DFT results

ZnO, Ir-for-Zn substitution, charge +1, spin 1, about Cs symmetry, nucleus: Ir with 5 O at 2.01 to 2.14 Å, part of the defect and with the most spin; PBEsol on HSE06 geometries (remark: transition-metal guests' couplings missed their lab check; the orbital term is left out, and may be large; the isotropic part lacks core polarization); axial ¹⁹³Ir hyperfine coupling b (A∥ = a + 2b): -20.1 MHz